When ordered Sn0.5Ge0.5 (R-3m, no. 166) (+3% (0001) biaxial strain) is calculated with revTPSS, the average DOS within approximately ±0.2 eV of the Fermi level is 0.191 states/eV per atom, the average electron speed at the Fermi level is 4.843 10⁵ m/s, the E_strained − E_unstrained is 13.84 meV per atom and the ⟨σ_∥⟩ (tension positive) is 2.379 GPa.
When O5V2 (I4/mmm, no. 139) (cell parameters taken from Ta2O5) is calculated with DFT (PBEsol), the average DOS within approximately ±0.2 eV of the Fermi level is 0.403 states/eV per atom.
Measurements on Pt3Fe (Pm-3m) find an ordered moment of 3.3 μB (Cu3Au type, for Fe, 0 K, saturation moment). We ran WC on L12 Pt3Fe (Pm-3m) (remark: not the ground state) and found that its average DOS within approximately ±0.2 eV of the Fermi level is 1.061 states/eV per atom, its average electron speed at the Fermi level is 3.266 10⁵ m/s, its degree of spin polarisation around E_F is -35.90 % and its highest spin magnetic moment among all atomic sites is 3.324 μ_B.
We ran r2SCAN meta-GGA on Cr3Ga2Mo3 (R32, no. 155) and found that its average DOS within approximately ±0.2 eV of the Fermi level is 0.608 states/eV per atom.
When ordered TiSi0.75Ge0.25 (Fmmm, no. 69) (under uniaxial strain of +2.4% in the [001] direction, other dimensions fixed) is calculated with LAK, the average DOS within approximately ±0.2 eV of the Fermi level is 0.551 states/eV per atom.
When IrPdRe6 (P-6m2, no. 187) is calculated with DFT (PBE), the average DOS within approximately ±0.2 eV of the Fermi level is 0.500 states/eV per atom.
When C3Ge2Si4Ta (R3m, no. 160) is calculated with rev-vdW-DF2, the average DOS within approximately ±0.2 eV of the Fermi level is 0.377 states/eV per atom.
When Co2Fe2Pt (R3m, no. 160) is calculated with DFT (PBEsol), the average DOS within approximately ±0.2 eV of the Fermi level is 1.119 states/eV per atom, the degree of spin polarisation around E_F is -69.86 % and the highest spin magnetic moment among all atomic sites is 2.698 μ_B.